Calculations on PdNi in No. 12 with optB88-vdW yield a net magnetic moment of 0.50 μB per atom.

With PW91, we obtain for EuPd<sub>2</sub>Si<sub>2</sub> in No. 139 a net magnetic moment of 1.36 μB per atom.

Calculations on ordered CoGe<sub>0.4</sub>Si<sub>0.6</sub> in No. 12 (-0.75% biaxial strain parallel to (001)) with DFT-PBEsol yield a net magnetic moment of 0.19 μB per atom.

Calculations on orthorhombic RbLi2MnO3 in Pmmn with DFT-r2SCAN yield a net magnetic moment of 0.57 μB per atom.

With DFT-PBEsol, we obtain for Fe3NiB2 in Fmm2 (+2.25% shear strain between [001] and [100]) a net magnetic moment of 0.98 μB per atom.

Calculations on NaVPO<sub>5</sub> in No. 15 ((001)-layered antiferromagnetic order) with DFT-r2SCAN yield a net magnetic moment of 0.00 μB per atom.

With DFT-PBE, we obtain for FePtPdNi in Pmm2 a net magnetic moment of 1.12 μB per atom.

Calculations on IrCo<sub>2</sub>Ni in No. 11 with DFT-PBE yield a net magnetic moment of 0.97 μB per atom.

With DFT (LDA), we obtain for EuScAl<sub>8</sub> in No. 12 (uniaxial strain ∥ [010]: -1.5%) a net magnetic moment of 0.68 μB per atom.

With DFT-PBE, we obtain for Co<sub>3</sub>NiAl<sub>4</sub> in No. 229 a net magnetic moment of 0.12 μB per atom.

Calculations on NiHf<sub>2</sub>O<sub>5</sub> in No. 63 with DFT-r2SCAN yield a net magnetic moment of 0.00 μB per atom.

Calculations on V<sub>3</sub>WO<sub>8</sub> in No. 10 with DFT-PBEsol yield a net magnetic moment of 0.35 μB per atom.

Calculations on ReSbBr in No. 187 with optB88-vdW yield a net magnetic moment of 0.16 μB per atom.

With DFT-PBEsol, we obtain for CoCu in No. 187 a net magnetic moment of 0.83 μB per atom.

With MS2, we obtain for NaMnH3 in Pm-3m (-1.5% biaxial strain in the (111) plane) (remark: not the ground state) a net magnetic moment of 0.00 μB per atom.

With DFT-PBE, we obtain for Fe<sub>4</sub>Co<sub>3</sub> in No. 146 (under an applied pressure of 2.5 GPa) a net magnetic moment of 2.13 μB per atom.